First-principles data

When the reaction O-H* + HfCl4 → O-HfCl3* + HCl at a full inhibitor layer of trimethoxy(propyl)silane (bound by Si(nPr)(OMe)3 + H* → SiC5H13O2* + CH4O; 2.8 per nm²), less one molecule per cell, on a-SiO₂ with an OH site density of 4.1 sites/nm² (simulation cell cross-section 1.45 nm²) is calculated with HSE06-D3(BJ)//r2SCAN+rVV10 (remark: not checked against measurements; an unconfirmed saddle; one patch of a glass that a learned potential made; the slab has a lower form), the E_TS − E(separated reactants) is -0.92 eV, the activation barrier from the adsorbed state is 0.43 eV and the inhibitor-induced shift in transition-state energy (inhibited minus uninhibited surface, each at its best site) is -0.19 eV.